DFT results

According to DFT (r2SCAN), polar orthorhombic (Pca21) Hf0.75Zr0.25O2 with Ca on 3.12% of the cation sites and compensating vacancies on 1.56% of the O sites (stress-free, one quasi-random Hf23Zr8CaO63 cell, uniform polarization reversal through the tetragonal structure) (remark: the same calculation in r2SCAN+rVV10 missed its lab check; real films switch at far lower fields) has an intrinsic coercive field from the path's steepest slope (forward) of 12.6 MV/cm and an intrinsic coercive field from the path's steepest slope (backward) of 11.0 MV/cm.
At the r2SCAN+rVV10 level, polar orthorhombic (Pca21) ZrO2 with Sc on 3.12% of the cation sites and H on 1.56% of the anion sites (stress-free, one quasi-random Zr31ScO63H cell, uniform polarization reversal with the polar and spacer layers swapping roles) (remark: this method missed its lab check; another path to the same state is lower; real films switch at far lower fields) shows an intrinsic coercive field from the path's steepest slope (forward) of 17.6 MV/cm and an intrinsic coercive field from the path's steepest slope (backward) of 15.9 MV/cm.